Computed values

r2SCAN predicts that Th6Mn23-type Zr6Fe23 has an electrons per atom (filled shells, Zr 4d) of 3.1, a band centre from the Fermi level (filled shells, Zr 4d) of -2.13 eV, an electrons per atom (filled shells, Fe 3d) of 6.8 and a band centre from the Fermi level (filled shells, Fe 3d) of -2.55 eV. r2SCAN+rVV10 gives silicon(IV) sulfide [C2] an electrons per atom (filled shells, Si 3p) of 2.2, an electrons per atom (filled shells, S 3p) of 4.6 and a band centre from the valence band top (filled shells, S 3p) of -2.67 eV. r2SCAN predicts that UZr4N5 [I4/m] has an electrons per atom (filled shells, U 6d) of 2.1, a band centre from the Fermi level (filled shells, U 6d) of -4.90 eV, an electrons per atom (filled shells, U 5f) of 2.9, a band centre from the Fermi level (filled shells, U 5f) of -1.64 eV, an electrons per atom (filled shells, Zr 4d) of 2.5 and a band centre from the Fermi level (filled shells, Zr 4d) of -3.71 eV. r2SCAN gives CsBa2Mn2H11 [I4/mmm] an electrons per atom (filled shells, Cs 5p) of 6.0, a band centre from the Fermi level (filled shells, Cs 5p) of -9.77 eV, an electrons per atom (filled shells, Ba 5p) of 6.0, a band centre from the Fermi level (filled shells, Ba 5p) of -13.83 eV, an electrons per atom (filled shells, Mn 3d) of 5.3 and a band centre from the Fermi level (filled shells, Mn 3d) of -4.37 eV. r2SCAN+rVV10 predicts that C5H15NO6P2 [P-1] has an electrons per atom (filled shells, O 2p) of 5.0, a band centre from the valence band top (filled shells, O 2p) of -2.43 eV, an electrons per atom (filled shells, N 2p) of 3.3 and a band centre from the valence band top (filled shells, N 2p) of -5.87 eV. r2SCAN gives LaZnGa3 [I4mm] an electrons per atom (filled shells, Ga 4s) of 1.1, a band centre from the Fermi level (filled shells, Ga 4s) of -6.65 eV, an electrons per atom (filled shells, Ga 4p) of 2.3 and a band centre from the Fermi level (filled shells, Ga 4p) of -3.43 eV. r2SCAN gives GaTiTaO6 [P4_2nm] an electrons per atom (filled shells, Ga 4s) of 0.5, a band centre from the valence band top (filled shells, Ga 4s) of -6.35 eV, an electrons per atom (filled shells, Ga 4p) of 0.7, a band centre from the valence band top (filled shells, Ga 4p) of -4.39 eV, an electrons per atom (filled shells, Ti 3d) of 1.9 and a band centre from the valence band top (filled shells, Ti 3d) of -3.60 eV. r2SCAN gives La5Zn5Ga2 [C2/m] an electrons per atom (filled shells, Ga 4s) of 1.3, a band centre from the Fermi level (filled shells, Ga 4s) of -6.13 eV, an electrons per atom (filled shells, Ga 4p) of 2.7 and a band centre from the Fermi level (filled shells, Ga 4p) of -1.73 eV. r2SCAN predicts that Ti2CrCoRh2Al2 [P-4m2] has an electrons per atom (filled shells, Ti 3d) of 2.8, a band centre from the Fermi level (filled shells, Ti 3d) of -2.46 eV, an electrons per atom (filled shells, Cr 3d) of 5.1, a band centre from the Fermi level (filled shells, Cr 3d) of -2.40 eV, an electrons per atom (filled shells, Co 3d) of 7.9 and a band centre from the Fermi level (filled shells, Co 3d) of -2.21 eV. r2SCAN gives La3Os [Pnma] an electrons per atom (filled shells, La 5d) of 2.2, a band centre from the Fermi level (filled shells, La 5d) of -1.61 eV, an electrons per atom (filled shells, La 4f) of 0.2, a band centre from the Fermi level (filled shells, La 4f) of -1.59 eV, an electrons per atom (filled shells, Os 5d) of 7.0 and a band centre from the Fermi level (filled shells, Os 5d) of -2.11 eV. r2SCAN+rVV10 gives Ta4Ni3Te16 [C2/m] an electrons per atom (filled shells, Ni 3d) of 8.9, a band centre from the Fermi level (filled shells, Ni 3d) of -2.09 eV, an electrons per atom (filled shells, Ta 5d) of 4.1, a band centre from the Fermi level (filled shells, Ta 5d) of -2.86 eV, an electrons per atom (filled shells, Te 5s) of 1.9 and a band centre from the Fermi level (filled shells, Te 5s) of -11.44 eV. r2SCAN predicts that NaEuTi2O6 [Pmn2_1] has an electrons per atom (filled shells, O 2p) of 4.9 and a band centre from the valence band top (filled shells, O 2p) of -2.24 eV. r2SCAN+U predicts that ferrous tantalate [P4_2/mnm] has an electrons per atom (filled shells, Fe 3d) of 6.1, a band centre from the valence band top (filled shells, Fe 3d) of -3.31 eV, an electrons per atom (filled shells, Ta 5d) of 2.3, a band centre from the valence band top (filled shells, Ta 5d) of -5.37 eV, an electrons per atom (filled shells, O 2p) of 5.0 and a band centre from the valence band top (filled shells, O 2p) of -4.03 eV. r2SCAN predicts that Y4GaSbN [Cmcm] has an electrons per atom (filled shells, Sb 5s) of 1.5, a band centre from the Fermi level (filled shells, Sb 5s) of -10.18 eV, an electrons per atom (filled shells, Sb 5p) of 3.8, a band centre from the Fermi level (filled shells, Sb 5p) of -3.37 eV, an electrons per atom (filled shells, N 2p) of 4.1 and a band centre from the Fermi level (filled shells, N 2p) of -4.04 eV. r2SCAN predicts that RbSrIrH6 [F-43m] has an electrons per atom (filled shells, Rb 4p) of 6.0, a band centre from the valence band top (filled shells, Rb 4p) of -9.10 eV, an electrons per atom (filled shells, Ir 5d) of 8.2, a band centre from the valence band top (filled shells, Ir 5d) of -1.00 eV, an electrons per atom (filled shells, H 1s) of 1.3 and a band centre from the valence band top (filled shells, H 1s) of -2.13 eV. r2SCAN+rVV10 predicts that C4H11GaN2S2 [P2_1/c] has an electrons per atom (filled shells, Ga 4p) of 1.5, a band centre from the valence band top (filled shells, Ga 4p) of -4.86 eV, an electrons per atom (filled shells, C 2p) of 2.8, a band centre from the valence band top (filled shells, C 2p) of -5.87 eV, an electrons per atom (filled shells, S 3p) of 4.8 and a band centre from the valence band top (filled shells, S 3p) of -1.37 eV. r2SCAN predicts that Y3Ni3Zn8 [Immm] has an electrons per atom (filled shells, Y 4d) of 2.6, a band centre from the Fermi level (filled shells, Y 4d) of -2.33 eV, an electrons per atom (filled shells, Ni 3d) of 9.0, a band centre from the Fermi level (filled shells, Ni 3d) of -1.76 eV, an electrons per atom (filled shells, Zn 3d) of 9.9 and a band centre from the Fermi level (filled shells, Zn 3d) of -7.46 eV. r2SCAN predicts that Ti5Ta2FeCo2 [P4/mbm] has an electrons per atom (filled shells, Ti 3d) of 2.9, a band centre from the Fermi level (filled shells, Ti 3d) of -1.93 eV, an electrons per atom (filled shells, Ta 5d) of 4.1, a band centre from the Fermi level (filled shells, Ta 5d) of -1.83 eV, an electrons per atom (filled shells, Fe 3d) of 7.0 and a band centre from the Fermi level (filled shells, Fe 3d) of -1.93 eV. r2SCAN+rVV10 predicts that C3H3F3LiNO3S [P2_1/c] has an electrons per atom (filled shells, C 2p) of 2.3, a band centre from the valence band top (filled shells, C 2p) of -4.28 eV, an electrons per atom (filled shells, O 2p) of 4.9, a band centre from the valence band top (filled shells, O 2p) of -2.51 eV, an electrons per atom (filled shells, N 2p) of 3.6 and a band centre from the valence band top (filled shells, N 2p) of -2.00 eV. r2SCAN+U gives MnIn2F6 [P-1] an electrons per atom (filled shells, F 2p) of 5.6 and a band centre from the valence band top (filled shells, F 2p) of -4.53 eV. r2SCAN gives Y5Sb3F [P6_3/mcm] an electrons per atom (filled shells, F 2p) of 5.6 and a band centre from the Fermi level (filled shells, F 2p) of -7.86 eV. r2SCAN predicts that Pt3Bi2Sb2 [P2_1/c] has an electrons per atom (filled shells, Sb 5s) of 1.7, a band centre from the Fermi level (filled shells, Sb 5s) of -9.72 eV, an electrons per atom (filled shells, Sb 5p) of 3.2 and a band centre from the Fermi level (filled shells, Sb 5p) of -3.82 eV. r2SCAN gives pirquitasite (AZTS) [I-4] an electrons per atom (filled shells, Ag 4d) of 9.8, a band centre from the valence band top (filled shells, Ag 4d) of -2.96 eV, an electrons per atom (filled shells, Zn 3d) of 10, a band centre from the valence band top (filled shells, Zn 3d) of -6.65 eV, an electrons per atom (filled shells, Sn 5s) of 1.2 and a band centre from the valence band top (filled shells, Sn 5s) of -8.84 eV. r2SCAN gives Na6Zn(SO4)4·2H2O [P-1] an electrons per atom (filled shells, Zn 3d) of 10, a band centre from the valence band top (filled shells, Zn 3d) of -3.80 eV, an electrons per atom (filled shells, H 1s) of 0.4, a band centre from the valence band top (filled shells, H 1s) of -7.52 eV, an electrons per atom (filled shells, S 3p) of 1.2 and a band centre from the valence band top (filled shells, S 3p) of -5.84 eV.